Cs2UPoO6 (Fm-3m) by HSE → computed smallest valence-to-conduction band separation at the same k-point 3.15 eV
orthorhombic AgGaTe$_2$ (silver gallium ditelluride) (#33) by HSE → computed bandgap energy 1.3 eV; vs expt.: AgGaTe2 (chalcopyrite, I-42d): band gap = 1.32 eV (298 K, direct)
tetragonal AgF$_6$NiRb$_2$ (#139) by r2SCAN+U → crystal density 4.96 g/cc, formation energy ΔE$_{cp}$ relative to the most competing phases -7 meV/atom
hexagonal IRhTe (#186) by vdW-DF-cx → computed bandgap energy 0.1 eV
tetragonal Eu$_3$N$_7$W$_2$ (#139) by GGA-PBE → magnetic moment per atom 1.5 μB per atom
α-caesium chromium triiodide by GGA-PBE → crystal density 4.58 g/cc, formation energy ΔE$_{cp}$ relative to the most competing phases 65 meV/atom, cohesive energy (E$_{coh}$) 2.56 eV per atom, electronic DOS g(E$_F$) 0.56 per eV per atom
K3TiS4 (C2/m) by r2SCAN+rVV10 → magnetic moment per atom 0.0 μB per atom
orthorhombic AuF$_3$Fe$_2$ (#42) by r2SCAN+U → highest magnetic moment on any atom 3.27 Bohr magnetons, μ_0M_s 0.00 T, energy advantage of parallel spin alignment over the best alternative arrangement -52.9 meV per magnetic atom
tetragonal Ba$_2$MnO$_6$Sb (#139) by r2SCAN+U → crystal density 6.74 g/cc
monoclinic CoLi$_2$O$_4$Ti (#5) by r2SCAN+U → magnetic moment per atom 0.0 μB per atom
orthorhombic As$_2$CuMn$_2$Ni (#31) by r²SCAN → magnetic moment per atom 0.0 μB per atom
trigonal CoFe$_2$Mn$_3$ (#156) by r²SCAN → highest magnetic moment on any atom 3.69 Bohr magnetons, μ_0M_s 0.05 T, modulus of the electron spin polarization P(E$_F$) 5 %
orthorhombic AuLi$_3$O$_4$ (#65) by HSE → computed bandgap energy 1.1 eV
tetragonal ordered Sr$_{0.5}$Ca$_{0.5}$F$_2$ (#141) by GGA-PBE → magnetic moment per atom 0.0 μB per atom
monoclinic Cs$_{14}$Cu$_{11}$O$_{13}$ (#5) by r²SCAN → formation energy -1.1 eV per atom
hexagonal CuLi$_2$P (#194) by r2SCAN+rVV10 → formation energy -0.6 eV per atom
KNaPtAs2 (P21/c) by r²SCAN → computed bandgap energy 0.8 eV
WFe4Al3 (I4/mmm) by r²SCAN → magnetic moment per atom 0.0 μB per atom
kyanite (Al$_2$O$_5$Si) by r2SCAN0 → formation energy -3.3 eV per atom; vs expt.: formation enthalpy = -2594.3 kJ/mol (kyanite, 298 K)
orthorhombic KAuO$_2$ (potassium aurate(III)) (#64) by the RPA on formation and cohesion (on PBEsol's orbitals) → RPA-calculated E$_{form}$ -0.84 eV per atom, RPA atomization energy per atom 3.05 eV per atom
Pb2NiTeO6 (C2/m) by r²SCAN → crystal density 9.12 g/cc, formation energy ΔE$_{cp}$ relative to the most competing phases 49 meV/atom, cohesive energy (E$_{coh}$) 4.16 eV per atom
monoclinic AgCl$_4$I (#15) by GGA-PBE → computed smallest valence-to-conduction band separation at the same k-point 1.78 eV
Sc3Cu3Sb4 (I-43d) by r²SCAN → formation energy -0.6 eV per atom
monoclinic BiF$_5$Tl$_2$ (#15) by GGA-PBE → average volume per atom 21 Å³ per atom